Computed values

DFT (PBEsol) predicts that LiCu4PAs2 (P4/mmm) has an electronic density of states near the Fermi level (within about 0.2 eV) of 0.520 states/eV per atom.
DFT-LDA gives EuO (Fm-3m) (+1% uniaxial strain along [111]) (remark: doubtful) an electronic density of states near the Fermi level (within about 0.2 eV) of 0.753 states/eV per atom and a spin polarization around the Fermi energy of 82.19 %.